Computed values

crystal; system; functional; remark; initial-state chemical shift of the Ga 1s binding energy from its mean in the defect-free film [eV]; ΔE_B(Ga 1s, initial state) with respect to the same site in the defect-free cell [eV]
amorphous oxide of In and Ga in the atomic ratio 1:5; "Ga atom (bonded to 4 O; 3.85 Å from the defect) at an O vacancy holding two H (charge 0; as two H on metals; the missing O was bonded to 3 Ga; nearest metals Ga at 2.0 Å, Ga at 2.1 Å, Ga at 2.5 Å, Ga at 3.4 Å and In at 3.5 Å)"; r2SCAN; "not checked against measurements; a learned potential made the glass; with the core hole its sign may differ"; 0.19; -0.10
amorphous oxide of Ga and Zn in the atomic ratio 1:2; "Ga atom (bonded to 4 O; 2.49 Å from the defect) at an O vacancy (charge +2; the missing O was bonded to 2 Ga and 2 Zn; nearest metals Zn at 2.1 Å, Ga at 2.2 Å, Ga at 2.5 Å, Zn at 2.6 Å and Zn at 3.1 Å)"; r2SCAN; "not checked against measurements; a learned potential made the glass; includes a lasting rearrangement of the glass; without the cell's charged background, about 0.2 eV higher per unit of positive charge; with the core hole its sign may differ"; 0.56; 0.59
a-Ga2O3; "Ga atom (bonded to 5 O; 3.28 Å from the defect) at an O vacancy holding one H (charge -1; as H on metal; the missing O was bonded to 3 Ga; nearest metals Ga at 1.7 Å, Ga at 1.7 Å, Ga at 2.0 Å, Ga at 3.3 Å and Ga at 3.3 Å)"; r2SCAN; "not checked against measurements; a learned potential made the glass; metals trap two of the electrons; without the cell's charged background, about 0.2 eV higher per unit of positive charge; with the core hole its sign may differ"; 0.03; 0.01
amorphous In-Ga-Zn oxide (In:Ga:Zn = 1:2:1); "Ga atom (bonded to 4 O; 2.52 Å from the defect) at interstitial H (charge +1; as a hydroxyl; nearest metals Ga at 2.5 Å, Ga at 2.5 Å, Zn at 2.9 Å, In at 3.0 Å and In at 4.0 Å)"; r2SCAN; "not checked against measurements; a learned potential made the glass; includes a lasting rearrangement of the glass; without the cell's charged background, about 0.2 eV higher per unit of positive charge; with the core hole its sign may differ"; 0.13; 0.29